[transition-state theory on r²SCAN+rVV10] Ta(110) with 4.9 Cl per nm² on its terrace, etch step *TaCl2 + *Cl → TaCl3(g) (the Ta is an adatom, and takes Cl from the terrace), 1.23 nm² cell (remark: not checked against measurements; a higher saddle may lie on the way; the products lie above the transition state): log10 of the rate constant for crossing the barrier (in s⁻¹) at 25 °C = 5.3, log10 of the rate constant for crossing the barrier (in s⁻¹) at 250 °C = 8.4, log10 of the rate constant for crossing the barrier (in s⁻¹) at 600 °C = 10.0
[r²SCAN] La at the Σ3 (111)[1-10] symmetric tilt grain boundary in bcc Mo, substituting on the most compressed Mo site, one solute atom per 0.69 nm² (remark: this method missed its lab check): solute segregation energy, referenced to a substitutional site in bulk Mo (negative values favour segregation) = -0.31 eV
[ωB97M-V//ωB97X-D3(BJ)] the gas-phase dissociation Mn(SiH3)(CO)4⁺ (rearranged) → Mn(SiH3)(CO)3⁺ + CO (remark: not checked against measurements; far from the other functionals; a ground state's spin is unsure): 0 K dissociation energy = 0.78 eV
[PBEsol on rescaled r²SCAN geometries (VASP)] GaP (space group F-43m), B on Ga's site at the coherent twin boundary on (111), a rotation twin, charge 0, relative to its site in the bulk (remark: not checked against measurements): relative defect energy ΔE at a hexagonal (h) site 1.2 Å from the fault mid-plane towards the anion-polar face = 0.050 eV, E_seg (cubic stacking, 2.0 Å from the fault midplane toward the cation face) = -0.012 eV
[HSE06] interstitial H near the interface of Al2O3 on In0.5Ga0.5As(110), 6.0 Å into the amorphous Al2O3 from interface 2, the lower (110) face of In0.5Ga0.5As against Al2O3, bonded to 1 O at charge +1, bonded to 2 Al at charge -1, Fermi level at the VBM of In0.5Ga0.5As, against H2 molecules (remark: one site in one model; includes a wider rearrangement of the stack; its depth differs with its charge; not checked against measurements): E^f (q = -1) = 0.44 eV
[optB88-vdW//rev-vdW-DF2] PH3(ads) → PH2(ads) + H(ads) on CoSi2(110) with mixed Co/Si termination (remark: the same calculation in rev-vdW-DF2 missed its lab check): activation barrier relative to the adsorbed reactant = 0.85 eV, E_a,app (from the gas-phase reactant) = -0.53 eV
[LAK on r²SCAN geometries] non-crystalline In-Zn oxide of metal composition In:Zn = 1:5, H atom (neighbours Zn at 1.76 Å (which has 3 O), Zn at 1.78 Å (3 O), Zn at 1.97 Å (3 O); nearest O at 2.75 and 2.84 Å) at an O vacancy holding one H (charge +1; as H on metal; the missing O was bonded to 4 Zn; nearest metals Zn at 1.9 Å, Zn at 2.0 Å, Zn at 2.0 Å, Zn at 2.6 Å and In at 3.0 Å) (remark: such values missed their lab check, which had only other elements; a learned potential made the glass): ²H C_Q = 0.037 MHz, quadrupolar asymmetry parameter η_Q = 0.55
[r²SCAN] non-crystalline In-Ga oxide of metal composition In:Ga = 3:1, O atom (bonded to 4 In; 3.62 Å from the defect) at interstitial H (charge -1; as a hydroxyl; nearest metals In at 2.6 Å, In at 2.6 Å, In at 2.7 Å, In at 2.7 Å and In at 3.1 Å) (remark: not checked against measurements; a learned potential made the glass; metals trap two of the electrons, and in HSE06 such forms are almost never as stable as charge +1; includes a lasting rearrangement of the glass; without the cell's charged background, about 0.2 eV higher per unit of positive charge; with the core hole its sign may differ): initial-state ΔBE(O 1s) vs. the O mean in the defect-free film = -0.19 eV, O 1s BE shift (initial state only, same atom, defective minus pristine) = -0.32 eV
[RPBE//rev-vdW-DF2] SiBr2Cl on Mo3Si(110) with Si termination and an O precoverage of 11.8 per nm², surface cell area 1.35 nm² (remark: the same calculation in rev-vdW-DF2 missed its lab check on clean surfaces; the surface itself rearranges; the layer rearranges into a higher form than its reference, and a lower one may exist; the layer has a lower arrangement that the search missed): reaction energy of formation from gaseous HCl, SiH4, HBr and H2 = -1.62 eV, ΔE_ads relative to the clean surface (positive = weaker adsorption) = 1.06 eV
[HSE06 + one-dimensional multiphonon theory] alpha-quartz silicon dioxide (space group P3_221), P_Si-H_i associate, N↑ − N↓ equivalent to 1 μB at q = +1 and 0 μB at q = 0, higher-lying local minimum at q = 0 (remark: it has rearranged away from the named sites; one charge is never the lowest (negative U); one vibration describes it poorly; depends on where the coupling is taken; such values missed their lab check badly, and real capture can be far faster): direct multiphonon hole capture cross-section at 300 K, charge state 0 = 7.2e-18 cm², direct multiphonon hole capture cross-section at 150 K, charge state 0 = 9.2e-18 cm², direct multiphonon hole capture cross-section at 450 K, charge state 0 = 7.6e-18 cm², C_p (300 K, direct multiphonon capture, defect charge q = 0 before capture) = 4.1e-11 cm³/s, apparent activation energy E_σ for hole capture at charge 0, from the cross-section near 300 K = 0.00 eV
[r²SCAN on PBEsol geometries] Nb (niobium metal) (space group Im-3m), substitutional Mo on the Nb site at the 1/2⟨111⟩ edge dislocation, dislocation with b = 1/2⟨111⟩ lying along ⟨112⟩ in the (110) slip plane, defect–image distance 8.0 Å along the line (remark: this method missed its lab check in other metals; only the best place tried, as it's hardly bound or is repelled): E_b to the dislocation, positive if attractive = 0.00 eV
[RPBE on r²SCAN+rVV10 geometries] (001)-oriented polar orthorhombic Hf0.5Zr0.5O2 (space group Pca2_1) between short-circuited (110)-oriented molybdenum electrodes, 8 cation planes thick, ordered alloy, bcc Mo strained to fit the film, abrupt single-domain model, polarization counted from cubic fluorite, with Zr in place of all the outermost cations at its top interface, at the bottom electrode (remark: the same calculation in r2SCAN+rVV10 missed its lab check; includes any change in the interface's bonding): change in electron barrier height on polarisation reversal (pointing away from the electrode minus towards it) = 0.13 eV
[r²SCAN+rVV10] orthorhombic antipolar Hf0.25Zr0.75O2 (space group No. 61, Pbca) containing silicon on 6.25% of its cation sites, stress-free, Zr23Hf7Si2O64 SQS supercell, one configuration: unit-cell volume per cation site = 33.06 Å3
[harmonic transition-state theory on optB88-vdW//rev-vdW-DF2] SiH3CH3(ads) → SiH2CH3(ads) + H(ads) on WSi2(112) (tetragonal, Si termination, Cl precoverage 8.0 nm⁻²), surface cell area 1.24 nm² (remark: the same calculation in rev-vdW-DF2 missed its lab check on clean surfaces' barriers; the layer has a lower arrangement that the search missed; the surface itself rearranges; counts from the reactant's rearranged layer; the top may be too high, as its layer is in a higher form than the reactant's; may include a further rebuilding of the surface): log10 of the probability of reaction per impinging gas molecule at 300 °C, provided the layer does not block it = -17.0
[HSE06-D3(BJ)//r²SCAN+rVV10] a-Si3N4 with 4.3 NH2/nm² and 4.3 NH/nm², etch step (*N)2SiF2 + HF(g) + NH3(g) → (*N)SiF3 + *NH + NH3(g) (HF breaking the Si-N back bond, with NH3 as the proton's relay; once the site has reacted with 1 HF), reacting Si: initial d(Si-F) = 1.59, 1.61 Å, d(Si-N) = 1.73, 1.75 Å, 1.75 Å bond broken, 1.16 nm² supercell (remark: r2SCAN+rVV10 missed its lab check on barriers; a lower path may exist; a proton is already shared or passed in the adsorbed state; its edge-sharing tetrahedra may be unusually reactive; one patch of a glass that a learned potential made; one site of one small amorphous model; the surface is metastable, as it has a lower form): ΔE‡ relative to the adsorbed reactants = 1.52 eV
[r²SCAN+rVV10//rev-vdW-DF2] solid Co(C13H24N2)(CH2SiMe3)2 (C13H24N2 has SMILES Cc1c(C)[n+](C(C)(C)C)[c-]n1C(C)(C)C, CH2SiMe3 has SMILES C[Si](C)(C)[CH2-]), molecular crystal, space group P21/c, Z = 4 in the primitive cell (remark: the same calculation in rev-vdW-DF2 missed its lab check on differences between like compounds): E_sub (no ZPE or thermal corrections) = 163.0 kJ mol⁻¹, approximate solid-to-gas enthalpy change at 298 K (static energy change − 2RT) = 158.0 kJ mol⁻¹
[r²SCAN+rVV10] cation-codoped polar orthorhombic ZrO2 containing Ca (6.25% of cation sites) and Nb (12.5% of cation sites), fully relaxed at zero stress, one Zr26Nb4Ca2O64 special quasirandom structure, uniform switching path that exchanges the polar and spacer layers: anion switching displacement relative to the cations (mean) = 0.555 Å, path-averaged dynamical charge of the anion = -1.99 e
[harmonic transition-state theory on RPBE//rev-vdW-DF2] NH* dissociation to H* and N* on the Al-terminated NiAl(100) surface: log₁₀ of the forward rate constant k_f (s⁻¹) at 200 °C = -3.2, log₁₀ of the forward rate constant k_f (s⁻¹) at 300 °C = -0.3, log₁₀ of the forward rate constant k_f (s⁻¹) at 400 °C = 1.8, log10 of the reverse rate constant in s⁻¹ at 300 °C, per site at unit coverages = -2.8
[HSE06] GaN (gallium(III) nitride), F_N-Zn_Ga associate, charge 0, spin 1/2, about C1 symmetry, nucleus: N with 4 Ga at 1.93 to 1.95 Å, 1.95 Å from the atom with the most spin (remark: this charge is never the stable one): isotropic hyperfine parameter A_iso of ¹⁴N = 35.5 MHz, ¹⁴N anisotropic hyperfine constant b (A∥ = a + 2b) = 3.35 MHz, ¹⁴N quadrupole coupling constant e²qQ/h = 0.09 MHz, Voronoi spin population of the atom = 0.076 electrons, PAW-sphere s spin population of the atom = 0.012 electrons, p-orbital spin population in the atom's PAW sphere = 0.044 electrons
[PBEsol on HSE06 geometries] baddeleyite (zirconium dioxide), Sr_Zr-Ta_Zr associate, charge 0, spin 1/2, about C1 symmetry, nucleus: Zr with 7 O at 2.04 to 2.31 Å, 3.91 Å from the atom with the most spin (remark: this charge is never the stable one; the isotropic part is numerically unsure by about 3 MHz; the isotropic part lacks core polarization): ⁹¹Zr isotropic hyperfine coupling constant = -4.47 MHz
[r²SCAN] amorphous 1:4:1 indium-gallium-zinc oxide, In atom (bonded to 7 O; to 6 O without the defect; 2.78 Å from the defect) at interstitial H (charge +1; as a hydroxyl; nearest metals Zn at 2.4 Å, In at 2.7 Å, In at 2.8 Å, Zn at 2.9 Å and Ga at 3.2 Å) (remark: such values missed their lab check, which had only other elements; a learned potential made the glass): indium-115 quadrupolar coupling C_Q = -308 MHz, quadrupolar asymmetry parameter η_Q = 0.24
[DD-r²SCAN] α-Al2O3 (space group R-3c), As on O's site, net spin 0 μB at charge +1 and 1 μB at charge 0 (remark: a lower electronic state was found; one vibration describes it poorly; such barriers missed their lab check, and real ones can be far lower): classical electron capture barrier at charge +1 from the configuration coordinate diagram = 1.45 eV, Marcus barrier for electron capture in charge state +1 = 1.05 eV
[PBEsol on HSE06 geometries] rutile stannic oxide (space group P4_2/mnm), point defect Cu_Sn, charge 0, spin 3/2, about C2v symmetry, nucleus: Cu with 6 O at 1.92 to 2.08 Å, part of the defect and with the most spin (remark: transition-metal guests' couplings missed their lab check; the ground state is unsure; much of the isotropic part may be the PAW potential's error; the orbital term is left out, and may be large): isotropic ⁶³Cu HFCC = -126 MHz
[ωB97M-V/SMD//B3LYP-D4] first transition state in the aqueous cleavage of the Si-Si bond of SiH2-SiH2 in the ring SiH2(SiH2)4 (a cluster model of amorphous silicon) by OH⁻, 3 further explicit waters, etchant at 1 mol/L, associative path; at this point: Si-O forms: Si-Si Wiberg bond order (bond to the leaving group) = 0.97, intrinsic atomic orbital partial charge on the central silicon atom = 0.34 e, IAO partial charge of the leaving silicon atom = 0.20 e, Wiberg bond index of the forming Si–O bond = 0.22
[HSE06] V_Ga close to the coherent Al0.5Ga0.5N/GaN(0001) heterointerface, Al0.5Ga0.5N strained to GaN, distance 1.6 Å into the Al0.5Ga0.5N from interface 1, Ga-face GaN(0001) against Al0.5Ga0.5N, site coordinated by 4 N (remark: one site in one model; a metastable level; the defect moves or rebonds away from this site; this method missed its lab check): defect transition level (+3/+2) above E_V of GaN = 0.94 eV, trap depth below the GaN conduction band edge, +3/+2 transition = 2.28 eV, defect transition level (+3/+2) above E_V of Al0.5Ga0.5N = 1.26 eV, trap depth below the Al0.5Ga0.5N conduction band edge, +3/+2 transition = 2.89 eV
[PW6B95-D3(BJ)//ωB97X-D3(BJ)] gas-phase proton-transfer reaction HfFI3 + HI → HfI4 + HF (remark: the same calculation in ωB97M-V missed its lab check on activation energies): enthalpy of the singlet transition state relative to the separated reactants at 298 K = 39.3 kJ mol⁻¹
[LAK on r²SCAN geometries] non-crystalline In-Zn oxide of metal composition In:Zn = 5:1, In atom (bonded to 6 O; 3.63 Å from the defect) at an O vacancy (charge +2; the missing O was bonded to 2 In and 1 Zn; nearest metals Zn at 2.1 Å, In at 2.5 Å, In at 2.5 Å, Zn at 2.6 Å and In at 3.4 Å) (remark: such values missed their lab check, which had only other elements; a learned potential made the glass; the sign means little, as η is near 1): indium-115 quadrupolar coupling C_Q = -134 MHz
[optB88-vdW//rev-vdW-DF2] the reaction NiCl2* → NiCl* + Cl* on Ni/Si-terminated NiSi(111) precovered with 5.2 I per nm², 1.16 nm² cell (remark: the same calculation in rev-vdW-DF2 missed its lab check on clean surfaces' barriers; the layer rearranges into a higher form than its reference, and a lower one may exist; it may split as it lands; the barrier may be too high, as the path starts above the reactants' lowest state; the saddle has no imaginary mode on a rigid slab; the saddle is mainly another motion than the bond's breaking): activation barrier relative to the adsorbed reactant = 0.44 eV
[r²SCAN] amorphous 3:2:1 indium-gallium-zinc oxide, Ga atom (bonded to 4 O; 3.73 Å from the defect) at an O vacancy (charge +2; the missing O was bonded to 1 In and 2 Ga; nearest metals Ga at 1.9 Å, Ga at 2.1 Å, In at 2.1 Å, In at 3.3 Å and Ga at 3.5 Å) (remark: not checked against measurements; a learned potential made the glass; includes a lasting rearrangement of the glass; without the cell's charged background, about 0.2 eV higher per unit of positive charge; with the core hole its sign may differ): initial-state ΔBE(Ga 1s) vs. the Ga mean in the defect-free film = 0.89 eV, Ga 1s BE shift (initial state only, same atom, defective minus pristine) = 0.63 eV
[HSE06] 4H-SiC (space group P63mc), Be on Si's site next to Ti on Si's site, on the hexagonal site of Si and the quasi-cubic site of Si, net spin 1 μB at charge -1 and 0 μB at charge -2 (remark: such energies were too low in their lab check): vertical transition energy for radiative electron capture, initial charge state -1 = 1.38 eV, E_abs for electron photoemission to the conduction band from q = -2 (vertical) = 2.49 eV, E_em^vert (h⁺ capture, initial q = -2) = 0.65 eV, optical ionization energy (vertical) for hole detrapping from charge -1 = 1.76 eV
[LDA] Gd-doped polar orthorhombic HfO2 (Pca2₁) with Gd on 12.5% of cation sites and charge-compensating vacancies on 3.12% of O sites, ε_xx = ε_yy = -2% referred to the polar phase's (111) plane, this phase's own lowest-energy orientation, one SQS realization, Hf28Gd4O62 (remark: not checked against measurements): relative energy with respect to the ferroelectric Pca2_1 film = -0.3 meV per formula unit
[RPBE//r²SCAN+rVV10] hydroxylated monoclinic HfO2(-111), with 2.3 terminal OH and 2.3 bridging OH per nm², reaction O-H* + O-SiCl3* → (O)2SiCl2* + HCl (later ligand exchange; following O-H* + SiCl4 → O-SiCl3* + HCl; the grafted Si is bonded to two O of the surface), 1.31 nm² cell (remark: not checked against measurements; other bonds change too): energy of reaction including desorption of the gaseous product = 0.63 eV, reaction energy with the products still adsorbed = 0.71 eV, E_des of the gas-phase product = -0.07 eV